First-principles data

Task: estimate the r2SCAN+rVV10 result for SrAlGeH (space group P3m1) (remark: doubtful: it includes the strain energy of another functional's geometry).
Answer: E_form -0.6 eV atom⁻¹